Simulation summary

Formula  Symmetry  System  Functional  DOS within ~0.4 eV of EF [states/eV per atom]
TaNbWAl  P4mm  superlattice, 3/3 stacking  MS-B86bl  0.648